DFT results

He at a vacancy trap on the Al sublattice of tetragonal TiAlN₂ in I4₁/amd (He next to 6 N and 4 Al, one Ti atom moved from its own site to a site of Al) was studied in r2SCAN, where its q_Bader(He) equals -0.06 e and its Bader atomic volume of helium equals 4.7 Å³.
He at a vacancy trap on the Zr sublattice of orthorhombic ZrSi₂ in Cmcm (He next to 10 Si) was studied in r2SCAN, where its q_Bader(He) equals -0.08 e and its Bader atomic volume of helium equals 5.8 Å³.
Heᵢ diffusion in orthorhombic Ni₂Si in Pnma (at the highest saddle for diffusion along [010], He next to 3 Ni and 1 Si) was studied in r2SCAN, where its q_Bader(He) equals -0.12 e and its Bader atomic volume of helium equals 3.7 Å³.
Within r2SCAN+rVV10, one He atom in non-crystalline SiOₓ of composition x = 1.5 (Si₄₄O₆₆ cell) (at one cell's lowest site, centred 2.85 Å from the nearest atom of the undisturbed glass, closest contact He to O 2.87 Å, at rest) (remark: the glass is a bond-switching model) is found to have a net atomic charge on He (Bader) of -0.01 e, a greatest distance moved by any atom of the glass of 0.02 Å and a glass strain energy of 0.00 eV.
Heᵢ diffusion in trigonal Ni₂Al₃ in P3̄m1 (at the highest saddle for diffusion in three dimensions, He next to 2 Ni and 1 Al) was studied in r2SCAN, where its q_Bader(He) equals -0.23 e and its Bader atomic volume of helium equals 4.0 Å³.
Within r2SCAN+rVV10, one He atom in amorphous MgSiO₃ network (at one cell's lowest site, centred 2.35 Å from the nearest atom of the undisturbed glass, closest contact He to Mg 2.35 Å, at rest) (remark: a learned potential made the glass) is found to have a net atomic charge on He (Bader) of -0.02 e, a greatest distance moved by any atom of the glass of 0.04 Å and a glass strain energy of 0.01 eV.